DFT results

tetragonal Ag$_{9}$BiIn$_{2}$ (P4/mmm), neutral C interstitial ($\mathrm{C_{i}}$), 24-atom cell, from the pure elements; PBEsol; formation energy E$_{f}$: 3.91 eV
Hf4BC3 (Pm-3m), neutral Hf interstitial, 32-atom cell, from the pure elements; MACE-MPA-0 (machine-learned potential); formation energy E$_{f}$: 7.90 eV
tetragonal CsCuF$_{3}$ (I4/mcm), neutral Cu vacancy (VCu), 30-atom cell, from the pure elements; r2SCAN+SOC (remark: doubtful: it includes the strain energy of another functional's geometry); formation energy E$_{f}$: 2.03 eV
orthorhombic AsBi$_{3}$Sc$_{4}$ (Cmmm), neutral Bi vacancy (VBi) (site 1 of 2), 32-atom cell, from the pure elements; PET-OMAD-S (machine-learned potential); formation energy E$_{f}$: 2.20 eV